Calculated properties

We ran vdW-DF2 on a Cu-for-Zr substitution in AlB2-type ZrB2 (doped with 12.5% copper) and found that its density of states within about 0.4 eV of the Fermi level is 0.168 states/eV per atom.